- breakdown of CHCHCHCHCH already adsorbed on Al/Rh-terminated RhAl(110) into CHCHCH* and C2H2*: r²SCAN+rVV10//rev-vdW-DF2 (remark: the same calculation in rev-vdW-DF2 missed its lab check) activation barrier from the adsorbed reactant 0.95 eV
- CCN* → C2* + N* on the Si-terminated CoSi2(111) surface: RPBE//rev-vdW-DF2 (remark: the surface itself rearranges) activation barrier from the adsorbed reactant 1.49 eV
- SiCl3* → SiCl2* + Cl* on the Si-terminated Mo3Si(110) surface: r²SCAN+rVV10//rev-vdW-DF2 (remark: the same calculation in rev-vdW-DF2 missed its lab check) activation barrier from the adsorbed reactant 0.42 eV
- reaction Rh(hfac)(CO)* → Rh(hfac)* + CO* on Rh(211), hfac: hexafluoroacetylacetonate: RPBE//rev-vdW-DF2 activation barrier from the adsorbed reactant 0.09 eV
- reaction Ti(N(CH3)2)3(Cp)* → Ti(CH3NCH2)(N(CH3)2)2(Cp)* + H* on Si-terminated C54-TiSi2(111): optB88-vdW//rev-vdW-DF2 (remark: the same calculation in rev-vdW-DF2 missed its lab check; the barrier may be too low, as DFT didn't follow the whole path) activation barrier from the adsorbed reactant 1.13 eV, energy of the transition state relative to the gas-phase reactant -0.25 eV
- IrO(chd)* → IrO* + chd* on the Ir(211) surface, chd: 1,3-cyclohexadiene: r²SCAN+rVV10//rev-vdW-DF2 (remark: the same calculation in rev-vdW-DF2 missed its lab check; DFT didn't follow the whole path) activation barrier from the adsorbed reactant 0.08 eV
- *BHBr2 → *BBr2 + *H over W(110): r²SCAN+rVV10//rev-vdW-DF2 (remark: the same calculation in rev-vdW-DF2 missed its lab check) activation barrier from the adsorbed reactant 0.50 eV, energy of the transition state relative to the gas-phase reactant -2.66 eV
- *MoBr4 → *MoBr3 + *Br over Mo(321): rev-vdW-DF2 (remark: this method missed its lab check; it probably has a faster way to split; further bonds break past the saddle) activation barrier from the adsorbed reactant 0.03 eV, energy of the transition state relative to the gas-phase reactant -6.55 eV
- the reaction Al(CH3CH(CH2)CH3)Br2* → AlBr2* + CH3CH(CH2)CH3* on Al-terminated Al3Ta(110): optB88-vdW//rev-vdW-DF2 (remark: the same calculation in rev-vdW-DF2 missed its lab check) activation barrier from the adsorbed reactant 0.56 eV, energy of the transition state relative to the gas-phase reactant -1.70 eV
- c-[C(CH(CH2)(CH3))CHCC(CH3)(O)CHCH]* → c-[C(CH(CH2)2)CHCC(CH3)(O)CHCH]* + H* on Ru(10-15): rev-vdW-DF2 (remark: this method missed its lab check) activation barrier from the adsorbed reactant 0.79 eV
- CH3C(CH)CH3* → CH3C(C)CH3* + H* on the Si-terminated TaSi2(10-12) surface: rev-vdW-DF2 (remark: this method missed its lab check) activation barrier from the adsorbed reactant 0.92 eV
- the reaction iPr-amd* → CH3CH(CH3)NCCH3* + CH3CH(CH3)N* on Al-terminated θ-CuAl2(001), iPr-amd: N,N'-diisopropylacetamidinate: r²SCAN+rVV10//rev-vdW-DF2 (remark: the same calculation in rev-vdW-DF2 missed its lab check) activation barrier from the adsorbed reactant 0.38 eV
- AlH(N(CH3)2)(ads) → AlH(ads) + N(CH3)2(ads) on NiAl(110) (Al/Ni-terminated): optB88-vdW//rev-vdW-DF2 (remark: the same calculation in rev-vdW-DF2 missed its lab check) activation barrier from the adsorbed reactant 1.05 eV
- the reaction SiClF* → SiF* + Cl* on Si-terminated tetragonal WSi2(112): r²SCAN+rVV10//rev-vdW-DF2 (remark: the same calculation in rev-vdW-DF2 missed its lab check) activation barrier from the adsorbed reactant 0.37 eV
- the reaction CHNH2* → CHNH* + H* on Ni/Si-terminated NiSi(111): optB88-vdW//rev-vdW-DF2 (remark: the same calculation in rev-vdW-DF2 missed its lab check) activation barrier from the adsorbed reactant 1.04 eV
- surface reaction CH3CHCH2* → CH2CHCH2* + H* on the Ni-terminated δ-Ni2Si(100) surface (axes b < a < c): r²SCAN+rVV10//rev-vdW-DF2 (remark: the same calculation in rev-vdW-DF2 missed its lab check) activation barrier from the adsorbed reactant 0.64 eV, energy of the transition state relative to the gas-phase reactant -0.91 eV
- SiClOH* dissociation to OH* + SiCl* over the Ru/Si-terminated CsCl-type RuSi(110) slab: optB88-vdW//rev-vdW-DF2 (remark: the same calculation in rev-vdW-DF2 missed its lab check) activation barrier from the adsorbed reactant 1.12 eV
- reaction SiH2Cl* → SiH2* + Cl* on Si-terminated ZrSi2(021) (axes c < a < b): rev-vdW-DF2 (remark: this method missed its lab check; the barrier may be too low, as DFT didn't follow the whole path) activation barrier from the adsorbed reactant 0.27 eV
- reaction Al(CH3)2(Cp)* → Al(CH3)(Cp)* + CH3* on Al/Ir-terminated IrAl(110): optB88-vdW//rev-vdW-DF2 (remark: the same calculation in rev-vdW-DF2 missed its lab check; close to its periodic image, so may depend on the cell's size) activation barrier from the adsorbed reactant 0.38 eV, energy of the transition state relative to the gas-phase reactant -2.37 eV
- Al(C2H5)F2* dissociation to AlF2* + C2H5* on RuAl(100)-Al: optB88-vdW//rev-vdW-DF2 (remark: the same calculation in rev-vdW-DF2 missed its lab check) activation barrier from the adsorbed reactant 1.32 eV, energy of the transition state relative to the gas-phase reactant -1.26 eV
- the reaction (CH3)3CN* → CH3C(CH3)N* + CH3* on Si-terminated hexagonal MoSi2(10-11): RPBE//rev-vdW-DF2 activation barrier from the adsorbed reactant 1.98 eV
- bond-breaking step that turns adsorbed SiH3CH2CHCH2 into adsorbed SiH2CH2CHCH2 plus hydrogen adatom on Co/Si-terminated CoSi(100): r²SCAN+rVV10//rev-vdW-DF2 (remark: the same calculation in rev-vdW-DF2 missed its lab check; the barrier may be too low, as DFT didn't follow the whole path; it probably has a faster way to split; the slab's lower magnetic state isn't used) activation barrier from the adsorbed reactant 0.21 eV, energy of the transition state relative to the gas-phase reactant -2.32 eV
- the reaction PF* → F* + P* on Al/Co-terminated CoAl(110): RPBE//rev-vdW-DF2 (remark: the saddle is mainly another motion than the bond's breaking) activation barrier from the adsorbed reactant 0.17 eV
- the reaction HCN* → CN* + H* on Si-terminated PtSi(011) (axes b < a < c): RPBE//rev-vdW-DF2 (remark: the saddle is mainly another motion than the bond's breaking) activation barrier from the adsorbed reactant 0.80 eV, energy of the transition state relative to the gas-phase reactant 0.04 eV
- CH2CH* -> C2H2* + H* on γ-TiAl(110) with Al termination: rev-vdW-DF2 (remark: this method missed its lab check) activation barrier from the adsorbed reactant 0.37 eV
- the reaction SiF2I* → SiF2* + I* on Si-terminated NiSi2(111): r²SCAN+rVV10//rev-vdW-DF2 (remark: the same calculation in rev-vdW-DF2 missed its lab check) activation barrier from the adsorbed reactant 0.72 eV
- decomposition of Al(CH3CH(CH2)CH3)2* to Al(CH3CH(CH2)CH3)* and CH3CH(CH2)CH3* on the Al/Sc-terminated (111) surface of Al3Sc: optB88-vdW//rev-vdW-DF2 (remark: the same calculation in rev-vdW-DF2 missed its lab check) activation barrier from the adsorbed reactant 0.83 eV
- the reaction Mo(HBr)NBr* → MoNBr* + HBr* on Mo/N-terminated β-Mo2N(001): r²SCAN+rVV10//rev-vdW-DF2 (remark: the same calculation in rev-vdW-DF2 missed its lab check) activation barrier from the adsorbed reactant 0.24 eV
- elementary step Si2Cl6* → 2SiCl3* on silicon-terminated IrSi(011) (indexed with b < a < c): r²SCAN+rVV10//rev-vdW-DF2 (remark: the same calculation in rev-vdW-DF2 missed its lab check; only an estimate, as no saddle converged) activation barrier from the adsorbed reactant 0.82 eV, energy of the transition state relative to the gas-phase reactant 0.16 eV
- reaction Si2H6* → 2 SiH3* on Si-terminated MnP-type RhSi(011) (axes b < a < c): rev-vdW-DF2 (remark: this method missed its lab check; the barrier may be far too high, as the path may not begin at the reactant's lowest pose; only an estimate, as no saddle converged) activation barrier from the adsorbed reactant 0.63 eV, energy of the transition state relative to the gas-phase reactant -0.23 eV
- MoH_ads → Mo_ads + H_ads on Mo5Si3(110), Si-terminated: RPBE//rev-vdW-DF2 (remark: the saddle has no imaginary mode on a rigid slab; DFT didn't follow the whole path; the top lies below the separated reactants or products) activation barrier from the adsorbed reactant 0.02 eV